DFT results

When a Cl atom (in Cl2MoO; bonded to Mo, and to Ir of the surface) of the adsorbed product of the step MoO2Cl2 → MoOCl2* + O* on bare (111)-oriented iridium surface (coverage 0.98 × 10¹⁴ cm⁻²) is calculated with RPBE ΔSCF on r²SCAN+rVV10 geometries (remark: not checked against measurements; the product may have lower forms), the core-level Cl 2p3/2 binding-energy shift (relative to Cl bonded to Mo in gaseous MoO2Cl2, after adding the adsorbate-free surface's work function) is -2.39 eV. When the reaction [Rh(NH3)3(H2O)3]³⁺ + NH3 ⇌ [Rh(NH3)4(H2O)2]³⁺ + H2O in aqueous solution is calculated with ωB97M-V/C-PCM//B3LYP-D4 with no outer waters (remark: the same calculation in ωB97M-V/SMD missed its lab check), the log10 of the binding constant at 25 °C is 12.0. We ran hybrid DFT (HSE06) on a silicon substitutional on hafnium (Si_Hf) in ferroelectric orthorhombic HfO2 (spin-polarized, total moment 1 μB at charge state -1 and 0 μB at charge state -2) and found that its mass-weighted displacement ΔQ between the charge states (-1/-2) is 2.43 amu^½ Å and its largest displacement of an atom between the charge states (-1/-2) is 0.16 Å. We ran PBEsol on r²SCAN geometries on Li migration by the vacancy mechanism in Ni2Al3 [P-3m1] (on Al's site, paired with a vacancy of Al) (remark: the same calculation in r2SCAN missed its lab check; an upper bound) and found that its activation energy of diffusion at a fixed vacancy concentration is 0.63 eV. When a tantalum substitutional on aluminum (Ta_Al) in InAl3As4 [P-43m] (ordered phase of the alloy) is calculated with DD-RSH-CAM, the distance from the Ta atom to its nearest neighbour, As (charge -1) is 2.55 Å and the displacement of the Ta atom from the lattice site (charge -1) is 0.02 Å. When an O atom (bonded to 3 Ga; 2.77 Å from the defect) at an O vacancy holding two H (charge 0; as two H on metals; the missing O was bonded to 3 Ga; nearest metals Ga at 1.9 Å, Ga at 2.0 Å, Ga at 2.1 Å, Ga at 3.7 Å and Ga at 3.9 Å) in amorphous indium-gallium oxide (1:5 In:Ga) is calculated with HSE06 on r²SCAN geometries (remark: such values missed their lab check; a learned potential made the glass), the quadrupole coupling C_Q of ¹⁷O is 7.27 MHz. When an yttrium–hydrogen defect pair (Y_Zr–H_i) in monoclinic ZrO2 (charge -1, spin 1/2, about C1 symmetry, nucleus: Zr with 7 O at 2.05 to 2.29 Å, 5.7 Å from the atom with the most spin) is calculated with PBEsol on HSE06 geometries (remark: this charge is never the stable one), the net spin on the atom (in its Voronoi cell) is 0.011 electrons. When β-Si3N4(0001) with 6.0 OH and 6.0 NH per nm², after adsorbing 1.3 HF per nm² (1.50 nm² cell) is calculated with HSE06//r²SCAN+rVV10 (remark: a rebuilt layer, which a real surface needn't reach; the starting surface has a lower form), the shift of the vacuum level from the unmodified surface (against the potential deep in the slab) is -1.11 eV. When antipolar o-Hf0.75Zr0.25O2 (Pbca) with 6.25% Ca cation substitution compensated by 3.12% vacancies on the O sublattice (stress-free, Hf23Zr7Ca2O62 SQS supercell, one configuration) is calculated with r²SCAN+rVV10, the volume per cation site is 33.42 Å³. When the reaction Rh(C2H4)2(Cp)* → Rh(C2H4)2* + (Cp)* on Rh(111) precovered with 1.9 (Cp) per nm² (surface cell area 1.57 nm²) is calculated with harmonic transition-state theory on rev-vdW-DF2 (remark: this method missed its lab check on clean surfaces' barriers; any barrier to entering the layer is left out; only an estimate, as no saddle converged; may be too fast, as any rise to the separated fragments isn't counted), the log10 of the reaction probability per collision from the gas (300 °C, if the layer doesn't block it) is -2.8. We ran ωB97M-V/SMD//B3LYP-D4 with no outer waters on the aqueous conversion of [Y(SO4)(OH)(H2O)6] (dodecahedral, singlet, ligand bound by 1 sulfuryl O) to [Y(SO4)(OH)(H2O)5] (pentagonal bipyramidal, singlet, ligand bound by 1 sulfuryl O) (balanced by liquid water; ligand, in any protonation state: sulfate) (remark: not checked against measurements) and found that its standard Gibbs energy change at 25 °C is 13.0 kJ/mol. We ran ωB97X-D3(BJ) on the ligand-exchange reaction Cu(acac)2(g) + Al(C2H5)3(g) → Cu(C2H5)(acac)(g) + Al(C2H5)2(acac)(g) (acac: acetylacetonate) and found that its transition-state entropy at 298 K and 1 bar (relative to the separated reactants, doublet path, step 1 of 2) is -223.8 J/(mol K) and its zero-point contribution to the transition-state enthalpy (relative to the separated reactants, doublet path, step 1 of 2) is 8.0 kJ/mol.